First-principles data

compound, case, functional, remark, "reaction energy (from the separated reactants to the separated products, at the best site found) [eV]"
hydroxyl-covered α-Al₂O₃(0001) surface bearing 15.3 bridging OH groups nm⁻², "reaction O-H* + SiH(NMe2)3 → O-SiH(NMe2)2* + HNMe2 (first ligand exchange), 1.37 nm² cell", RPBE//r²SCAN+rVV10, not checked against measurements, 0.11